Q: What does r²SCAN give for P hopping between interstitial positions in hexagonal elemental ruthenium in P63/mmc (rate-limiting transition state for 3D diffusion, P adjacent to 4 Ru) (remark: rough, from a coarse k-mesh)?
A: The relaxation volume ΔV_rel is 20.8 Å3.

Task: estimate the RPBE//rev-vdW-DF2 result for an adlayer of acac on Ru/Si-terminated CsCl-type RuSi(110) (1.7 nm² cell, acac: acetylacetonate) (remark: not checked against measurements).
Answer: mean energy of formation per adspecies at a surface density of 0.6 nm⁻², relative to CH4(g), H2O(g) and H2(g) 6.73 eV, mean energy of formation per adspecies at a surface density of 1.2 nm⁻², relative to CH4(g), H2O(g) and H2(g) 6.73 eV, mean energy of formation per adspecies at a surface density of 1.8 nm⁻², relative to CH4(g), H2O(g) and H2(g) 6.96 eV, mean energy of formation per adspecies at a surface density of 2.4 nm⁻², relative to CH4(g), H2O(g) and H2(g) 7.12 eV, mean energy of formation per adspecies at a surface density of 2.9 nm⁻², relative to CH4(g), H2O(g) and H2(g) 7.23 eV and mean energy of formation per adspecies at a surface density of 3.5 nm⁻², relative to CH4(g), H2O(g) and H2(g) 7.46 eV

Task: estimate the RPBE on rescaled r2SCAN geometries result for S trapped at a vacancy of Ti in TiN in Fm-3m (remark: not checked against measurements; the small cell strains the interstitial, raising its energy).
Answer: log10 of the vacancy concentration per host atom required to trap 50% of the S at 100 °C -26.7, log10 of the vacancy concentration per host atom required to trap 50% of the S at 400 °C -15.2 and log10 of the vacancy concentration per host atom required to trap 50% of the S at 800 °C -9.8

Q: What does ωB97X-D3(BJ) give for gaseous Zn(OiPr)2⁺ (doublet, cation of: diisopropoxozinc)?
A: The zero-point vibrational energy is 5.291 eV.

Task: estimate the HSE06 on r2SCAN geometries result for an In atom (bonded to 6 O; 3.91 Å from the defect) at an O vacancy (charge +2; the missing O was bonded to 1 In, 1 Ga and 1 Zn; nearest metals Zn at 2.3 Å, Zn at 2.8 Å, Ga at 3.0 Å, Ga at 3.0 Å and In at 3.2 Å) in amorphous InGaZnO4 (cooled at 3 K/ps) (remark: such values missed their lab check, which had only other elements; a learned potential made the glass).
Answer: QCC C_Q for In-115 214 MHz

Task: estimate the PBE0-D3(BJ)//ωB97X-D3(BJ) result for the gas-phase dissociative ionization e⁻ + InMe(NEt2) → In(NEt2)⁺ + CH3 + 2 e⁻ (remark: not checked against measurements).
Answer: thermodynamic threshold (T = 0 K) 7.39 eV

Q: What does r2SCAN+rVV10 give for sphalerite-type Al0.67Sc0.33N with 4.17% Mg occupancy of the cation sites and 4.17% O occupancy of the anion sites (stress-free, Al30Sc16Mg2N46O2 SQS supercell, one configuration)?
A: The effective coordination of Al atoms is 4.0, the mean interatomic distance from Al to its bonded neighbors is 1.909 Å, the effective coordination of Sc atoms is 4.0, the mean interatomic distance from Sc to its bonded neighbors is 2.069 Å, the effective coordination of Mg atoms is 4.0 and the mean interatomic distance from Mg to its bonded neighbors is 2.049 Å.

Task: estimate the r2SCAN+rVV10 result for GeCl4 adsorbed on Si(100)-(2×1):Cl with one Cl per dimer atom (A = 1.18 nm² per cell).
Answer: minimum adsorbate–surface Cl–Cl distance 3.55 Å